Relaxed structures from a DFT study of the gas-phase protolysis Hf(CH3O)2Cl2 + CH3OH → Hf(CH3O)3Cl + HCl

They can include metastable forms and fragments. Learned potentials proposed many of the starting structures.

The reactants' complex (3 C, 2 Cl, 10 H, 1 Hf and 3 O atoms, singlet), relaxed in ωB97X-D3(BJ):
19
pbc="F F F"
Hf 0.235 0.663 0.363
C -1.119 -1.545 -1.427
H -2.038 -2.061 -1.102
H -1.397 -0.755 -2.147
H -0.474 -2.276 -1.944
O -0.447 -1.007 -0.316
C -0.809 2.905 -1.8
H -1.431 3.615 -1.229
H -1.41 2.503 -2.634
H 0.052 3.451 -2.222
O -0.369 1.87 -0.972
Cl -1.052 1.582 2.196
Cl 2.599 0.84 0.017
C 1.504 -1.914 2.066
H 2.321 -1.811 1.341
H 1.913 -2.226 3.038
H 0.77 -2.644 1.695
O 0.903 -0.615 2.183
H 0.249 -0.576 2.893
